RPBE + harmonic transition-state theory predicts that O diffusing interstitially in cobalt (P63/mmc) (ferromagnetic, in the fastest direction, nearly isotropic, under 1 bar each of H2O and H2, as if the solution stayed dilute and no compound formed) (remark: this method missed its lab check on diffusivities) has a log10 of the permeability in atoms/(m s) (100 °C) of -24.3, a log10 of the permeability in atoms/(m s) (400 °C) of -4.3 and a log10 of the permeability in atoms/(m s) (800 °C) of 5.1.
r2SCAN + harmonic transition-state theory predicts that O migration by the interstitial mechanism in TaC (Fm-3m) (under 1 bar of O2, as if the solution stayed dilute and no compound formed) (remark: not checked against measurements) has a log10 of the permeability in atoms/(m s) (100 °C) of -22.4, a log10 of the permeability in atoms/(m s) (400 °C) of -4.5 and a log10 of the permeability in atoms/(m s) (800 °C) of 3.9.
RPBE + harmonic transition-state theory on rescaled r2SCAN geometries and vibrations predicts that Cl diffusing interstitially in rhodium metal (Fm-3m) (HCl/H2 atmosphere at 1 bar per gas, treated as a dilute solid solution with no compound precipitation) (remark: not checked against measurements; the small cell strains the interstitial, raising its energy; the small cell strains the saddle, raising its energy) has a log10 of the permeability in atoms/(m s) (100 °C) of -84.1, a log10 of the permeability in atoms/(m s) (400 °C) of -39.0 and a log10 of the permeability in atoms/(m s) (800 °C) of -18.0.
r2SCAN+rVV10 + harmonic transition-state theory on rescaled r2SCAN geometries and vibrations gives H diffusing interstitially in Ti2CN (I41/amd) (w/o tunneling, ∥ [001] (fastest axis), P_H2 = 1 bar, hypothetical dilute solid solution with no compound formed) (remark: not checked against measurements) a log10 of the permeability in atoms/(m s) (100 °C) of -10.2, a log10 of the permeability in atoms/(m s) (400 °C) of 2.9 and a log10 of the permeability in atoms/(m s) (800 °C) of 9.0.
r2SCAN + harmonic transition-state theory gives S diffusing interstitially in titanium disilicide (Fddd) (H2S and H2 both at 1 bar, dilute solution assumed and compound formation excluded, fastest-direction component, along [001] with a the short axis and c the long axis, host Si pushed off its site and replaced by S in the equilibrium geometry) (remark: not checked against measurements) a log10 of the permeability in atoms/(m s) (100 °C) of -29.8, a log10 of the permeability in atoms/(m s) (400 °C) of -7.6 and a log10 of the permeability in atoms/(m s) (800 °C) of 2.9.
r2SCAN + harmonic transition-state theory gives Cl diffusing interstitially in IrAl (Pm-3m) (p(Cl2) = 1 bar, dilute-solution approximation, compound formation neglected) (remark: not checked against measurements; the real crystal is probably full of vacancies, unlike this ideal one; the small cell strains the interstitial, raising its energy; the small cell strains the saddle, raising its energy) a log10 of the permeability in atoms/(m s) (100 °C) of -106.6, a log10 of the permeability in atoms/(m s) (400 °C) of -51.2 and a log10 of the permeability in atoms/(m s) (800 °C) of -25.5.
r2SCAN + harmonic transition-state theory predicts that Cl migration by the interstitial mechanism in Al3Sc (Pm-3m) (under 1 bar of Cl2, as if the solution stayed dilute and no compound formed) (remark: not checked against measurements) has a log10 of the permeability in atoms/(m s) (100 °C) of -34.3, a log10 of the permeability in atoms/(m s) (400 °C) of -11.0 and a log10 of the permeability in atoms/(m s) (800 °C) of -0.1.
RPBE + harmonic transition-state theory on rescaled r2SCAN geometries and vibrations gives Cl diffusing interstitially in zirconium mononitride (Fm-3m) (at rest Cl takes a site of N and pushes that atom out, under 1 bar each of HCl and H2, as if the solution stayed dilute and no compound formed) (remark: not checked against measurements; the small cell strains the interstitial, raising its energy; the small cell strains the saddle, raising its energy) a log10 of the permeability in atoms/(m s) (100 °C) of -111.5, a log10 of the permeability in atoms/(m s) (400 °C) of -54.2 and a log10 of the permeability in atoms/(m s) (800 °C) of -27.6.